First-principles data

With r²SCAN+rVV10 with HSE06 band edges, we obtain for P61 In2Se3(10-10) deposited on C2/m MgMoO4(010) a valence band offset ΔEv (positive if lower in MgMoO4) of 2.32 eV and a conduction band offset ΔEc (positive if lower in MgMoO4) of -0.93 eV.